DFT results

H interstitial in an amorphous Sn-Zn mixed oxide (Sn:Zn = 1:1 by moles of metal) by HSE06 (relaxed in HSE06) (remark: a learned potential made the glass; the activation energy is too high, to judge by measurements on In-Ga-Zn oxides) => standard deviation over samples of the long-range migration barrier from the deepest site (charge +1) 0.12 eV
H interstitial in an amorphous In-Ga mixed oxide (In:Ga = 1:5 by moles of metal) by HSE06 hybrid DFT (remark: a learned potential made the glass; the activation energy is too high, to judge by measurements) => standard deviation over samples of the long-range migration barrier from the deepest site (charge +1) 0.11 eV